Calculated properties

Cd5HgS3TeSe2 in Pm / revPBE+D3(BJ) / effective mass of electrons: 0.07 m_0
Ga2AlAsSb2 in #44 / WC (remark: doubtful: the gap is so narrow that the bands may be inverted) / effective mass of electrons: 0.03 m_0